Calculated properties

Within r²SCAN, A15 triniobium tin [Pm-3n, no. 223] (species: H2) is found to have an energy given off on taking up H2 of 1.14 eV per molecule and a mass that the first step takes up as H2 of 0.25 %. Sr2LaPt [P4/nmm] (species: H2 O2) was studied in r²SCAN, where its energy given off on taking up H2 equals 2.03 eV per molecule, its mass that the first step takes up as H2 equals 0.04 %, its energy given off on taking up O2 equals 12.02 eV per molecule and its mass that the first step takes up as O2 equals 0.6 %.